As$_{4}$Ca$_{3}$Cd$_{2}$Cu$_{2}$ (P$\bar{3}$m1)
functional: HSE06
volume: 21.9 A^3/atom